[PET-OMat-S (machine-learned potential)] CaLaPt4 (Immm, No. 71): enthalpy of formation = -0.90 eV/atom
[PBEsol+DMFT] Mn2IrIn (F-43m, No. 216) (remark: not the ground state): largest paramagnetic-state d-shell local moment at long times = 3.815 μ_B, largest instantaneous d-electron local moment = 3.936 μ_B